Simulation summary

Within r²SCAN, Ce2AuN2Br (No. 11) is found to have a volume per atom of 19 Å³ per atom.

Cu3CoO4 (No. 51) was studied in r2SCAN+U, where its computed direct band gap equals 1.12 eV.

Within r²SCAN, KMn2HS2 (No. 123) is found to have a largest atomic magnetic moment of 3.64 μB, a spontaneous magnetization of 0.00 T and a FM stabilisation energy against the most favourable competing order of -373 meV per magnetic atom.

MoFe3Si6 (No. 116) was studied in r²SCAN, where its largest atomic magnetic moment equals 1.38 μB, its spontaneous magnetization equals 0.18 T, its magnitude of the spin polarisation P at the Fermi energy equals 99 % and its FM stabilisation energy against the most favourable competing order equals 40.3 meV per magnetic atom.

Y2MnFeO7 (No. 74) was studied in r2SCAN+U (remark: the magnetic order is undecided), where its net magnetization equals 0.1 μB/atom.

CsMgBr3 (No. 194) was studied in r²SCAN, where its ρ_calc equals 3.96 g/cm^3, its energy relative to the most stable decomposition products equals -34 meV/atom and its cohesive energy (E_coh) equals 3.18 eV atom⁻¹.

Within r2SCAN+U, NiCoMnO6 (No. 149) is found to have a heat of formation of -1.1 eV atom⁻¹.

Ni3AsO6 (P1) was studied in r2SCAN+U, where its net magnetization equals 0.0 μB/atom.

Within r²SCAN, CsRb3Te2 (P21/m) is found to have a volume per atom of 48 Å³ per atom.

Within r²SCAN, YSF (No. 194) is found to have a net magnetization of 0.0 μB/atom.

Within r²SCAN, Mg13TlPb5 (P3m1) is found to have a volume per atom of 26 Å³ per atom.

Mn2VF6 (No. 136) was studied in r²SCAN, where its volume per atom equals 13 Å³ per atom.